a-Si3N4 surface bearing 4.3 NH2 groups and 4.3 NH groups per nm², dicarbonyl(cyclopentadienyl)cobalt adsorbed, lateral cell area 1.16 nm², under 10 Pa of gas by transition-state theory on HSE06-D3(BJ)//r2SCAN+rVV10 (remark: not checked against measurements; one patch of a glass that a learned potential made; the slab has a lower form) => log10 of the equilibrium fractional coverage by the intact molecule, ignoring reactions (250 °C) -6.0
amorphous SiO2 film surface with an areal OH density of 4.1/nm², (2,4-dimethylpentadienyl)(ethylcyclopentadienyl)ruthenium adsorbed on a full inhibitor layer of bis(dimethylamino)dimethylsilane (bound by SiMe2(NMe2)2 + H* → SiC4H12N* + C2H7N; 2.1 per nm²), lateral cell area 1.45 nm², under 10 Pa of gas by transition-state theory on HSE06-D3(BJ)//r2SCAN+rVV10 (remark: not checked against measurements; one patch of a glass that a learned potential made; the slab has a lower form; with estimated vibrations) => log10 of the equilibrium fractional coverage by the intact molecule, ignoring reactions (250 °C) -7.5
bare Ru(0001) surface, dichlorobis(cyclopentadienyl)hafnium adsorbed on a full inhibitor layer of acetylacetone (enol) (bound by Hacac → C5H7O2* + ½ H2; 2.5 per nm²), lateral cell area 1.57 nm², under 10 Pa of gas by transition-state theory on r2SCAN+rVV10 (remark: not checked against measurements; with estimated vibrations) => log10 of the equilibrium fractional coverage by the intact molecule, ignoring reactions (250 °C) -5.4
bare W(110), tetrakis(dimethylamido)hafnium adsorbed on a full inhibitor layer of 1,2-ethanedithiol (bound by ethanedithiol → C2H4* + 2 S* + H2; 2.0 per nm²), less one molecule per cell,, 1.48 nm² cell, gas at 10 Pa by transition-state theory on r2SCAN+rVV10 (remark: not checked against measurements; with estimated vibrations) => log10 of the equilibrium fractional coverage by the intact molecule, ignoring reactions (250 °C) -5.1
amorphous Al2O3 film surface with an areal OH density of 7.2/nm², MoCl5 adsorbed on a full inhibitor layer of 1-octanethiol (bound by OctSH + OH* → C8H17S* + H2O; 4.5 per nm²), less one molecule per cell,, lateral cell area 1.11 nm², under 10 Pa of gas by transition-state theory on rev-vdW-DF2//r2SCAN+rVV10 (remark: not checked against measurements; one patch of a glass that a learned potential made; the slab has a lower form; with estimated vibrations) => log10 of the equilibrium fractional coverage by the intact molecule, ignoring reactions (400 °C) -7.7